* aqueous [Ni(C2H7O7P2)(H2O)5]⁺, octahedral, triplet, ligand bound by 1 phosphoryl O, protonated at alcohol O and phosphoryl O ×3; ligand, in any protonation state: 1-hydroxyethane-1,1-diphosphonate: B3LYP-D4/C-PCM with 12 explicit outer waters mean Ni–O_phosphoryl distance 2.035 Å, average Ni–O_w bond distance 2.107 Å, count of donated hydrogen bonds to outer-sphere water 11, number of hydrogen bonds donated to the solute by outer-shell water molecules 7